When a surface Ge atom (bonded to 3 Ge, and to C of the adsorbate; 0.4 Å below the adsorbate-free surface's top heavy atom; one of 2 alike) beside the adsorbed product of the step InMe2* → InMe* + Me* (earlier: InMe3 dissociates at its bond to Me) on clean Ge(100)-p(2×2) with buckled dimers (θ = 0.78 nm⁻²) is calculated with r2SCAN+rVV10 (remark: the product may have lower forms), the minimum Ge–Ge bond length is 2.44 Å, the longest Ge-Ge bond distance is 2.52 Å and the substrate–adsorbate bond distance d(Ge–C) is 1.97 Å.